DFT results

We ran PBEsol on a (1 0 0) slab of orthorhombic FeNi3 in Pmmn (8.0 Å film) and found that its surface energy γ is 2.36 J m-2.

When the (110) surface of zinc-blende CdS in F-43m (6.2 Å film) is calculated with MACE-MPA-0 (machine-learned potential), the surface energy γ is 0.38 J m-2.

We ran PET-MAD-S 1.6 (machine-learned potential) on the (010) surface of Pb3Cd2Se5 in C2/m (12.0 Å film) and found that its surface energy γ is 0.18 J m-2.

We ran PET-OMAD-S (machine-learned potential) on a (10-10) slab of ε-NTa in P-62m (16.5 Å film) and found that its surface energy γ is 2.46 J m-2.